Computed values

When Ta5W3 (R32) (+1% uniaxial strain along [0001]) is calculated with r2SCAN+rVV10, the DOS near E_F (about ±0.2 eV) is 1.012 states/eV per atom.
When the barium zinc oxide BaZn2O3 (No. 71) is calculated with PBEsol, the harmonic mean of the directional hole effective masses is 0.903 m₀, the G_VRH is 54.12 GPa, the E_VRH is 142.1 GPa, the Poisson's ratio (Voigt–Reuss–Hill average) is 0.312 and the polycrystalline P-wave velocity is 5.455 km/s.
When Sc2SbS (No. 166) (cell parameters taken from Sc2BiS) is calculated with r2SCAN+SOC, the DOS near E_F (about ±0.2 eV) is 0.472 states/eV per atom.
We ran PBEsol+D3(BJ) on Ga4NP3 (No. 156) (remark: doubtful: it includes the strain energy of another functional's geometry) and found that its E_f is -0.2 eV/atom.